DFT results

With r2SCAN, we obtain for the (01-12) face of Nb<sub>2</sub>Be<sub>17</sub> (R-3m) (terminated by 3 Be over 3 Be and NbBe<sub>3</sub> and, on the other side, terminated by 3 Be over NbBe<sub>3</sub>) a surface energy averaged over both terminations of 2.80 J/m² and an average tensile surface stress (τ<sub>11</sub> + τ<sub>22</sub>)/2 of 1.3 N/m.
With r2SCAN, we obtain for a (111)-oriented surface of TmNi4In (F-43m, cubic) (terminated by a half-occupied layer of In, with Ni beneath and, on the other side, terminated by a half-occupied layer of In, with 3 Ni beneath) a surface energy averaged over both terminations of 1.85 J/m² and an average tensile surface stress (τ<sub>11</sub> + τ<sub>22</sub>)/2 of 1.9 N/m.
With r2SCAN, we obtain for the (10-11) surface of MnPd5 (P-62m) (ending in Pd over Pd, Pd, Pd and Pd and, on the other side, ending in Mn over Pd) a surface energy averaged over both terminations of 1.80 J/m² and an average tensile surface stress (τ<sub>11</sub> + τ<sub>22</sub>)/2 of 1.4 N/m.
Calculations on the (100) surface of Co2HfGa (Fm-3m) (ending in 2 Co over HfGa and, on the other side, ending in HfGa over 2 Co) with r2SCAN yield a surface energy averaged over both terminations of 2.59 J/m² and an average tensile surface stress (τ<sub>11</sub> + τ<sub>22</sub>)/2 of 3.5 N/m.
Calculations on the (10-11) face of Ba<sub>5</sub>Al<sub>5</sub>Si (P-6m2) (terminated by BaAl over 2 Ba and, on the other side, terminated by Al over Ba) with r2SCAN yield a surface energy averaged over both terminations of 0.63 J/m² and an average tensile surface stress (τ<sub>11</sub> + τ<sub>22</sub>)/2 of 0.2 N/m.
With r2SCAN, we obtain for the (110) face of Pt<sub>3</sub>Al (I4/mcm) (terminated by Pt<sub>2</sub>Al<sub>2</sub> over Pt and, on the other side, terminated by Pt over 2 Pt) a surface energy averaged over both terminations of 2.11 J/m² and an average tensile surface stress (τ<sub>11</sub> + τ<sub>22</sub>)/2 of 2.2 N/m.
With r2SCAN+rVV10, we obtain for the (010) surface of Ba2ErCl7 (P21/c) (ending in Cl over Er and, on the other side, ending in Ba over Cl and Cl) a surface energy averaged over both terminations of 0.48 J/m², a height of occupied surface states above the valence-band maximum (VBM) of 0.67 eV and an average tensile surface stress (τ<sub>11</sub> + τ<sub>22</sub>)/2 of 0.1 N/m.
Calculations on the (0001) surface of ZrIrSn (P-62m) (ending in Ir2Sn3 over Zr3Ir and, on the other side, ending in Zr3Ir over Ir2Sn3) with r2SCAN yield a surface energy averaged over both terminations of 1.82 J/m² and an average tensile surface stress (τ<sub>11</sub> + τ<sub>22</sub>)/2 of 0.4 N/m.